Crystal  Symmetry  Functional  Remark  Result
In₂Sc₄AsTe  Cmmm  DFT (r2SCAN)  -  volume 24 Å³ per atom
SbAlPAs  R3m  DFT (r2SCAN)  without LO-TO splitting  highest Γ-point phonon frequency 392 1/cm